α-cristobalite SiO2(101) surface with 4.9 single silanol groups per nm², N atom (in C12H31MoN4; bonded to 2 C and Mo; N-C 1.45 to 1.46 Å, N-Mo 1.96 Å) of the adsorbed product of the step O-H* + Mo(NtBu)2(NMe2)2 → O-Mo(NtBu)(NHtBu)(NMe2)2*, adsorbate coverage of 0.61 per nm² by r2SCAN ΔSCF on r2SCAN+rVV10 geometries (remark: not checked against measurements; the product may have lower forms) → core-level N 1s binding-energy shift (relative to N bonded to 2 C and Mo in gaseous Mo(NtBu)2(NMe2)2) 0.68 eV, initial-state part of the N 1s shift (relative to N bonded to 2 C and Mo in gaseous Mo(NtBu)2(NMe2)2) 1.44 eV, final-state (screening) part of the N 1s shift (relative to N bonded to 2 C and Mo in gaseous Mo(NtBu)2(NMe2)2) -0.76 eV